Simulation summary

clean W(110) surface, reaction Hf(NMe2)4 → C8H23HfN4* + H* (by C-H scission; Hf(NMe2)4 = tetrakis(dimethylamido)hafnium) at a full inhibitor layer of pinacolborane (bound by HBpin → BC6H12O2* + ½ H2; 2.7 per nm²), 1.48 nm² periodic slab model by r2SCAN+rVV10 -> atoms-in-molecules (AIM) charge of the reacting W atom at the transition state 0.08 e, atoms-in-molecules (AIM) charge of the reacting C atom at the transition state 0.47 e, atoms-in-molecules (AIM) charge of the reacting H atom at the transition state -0.31 e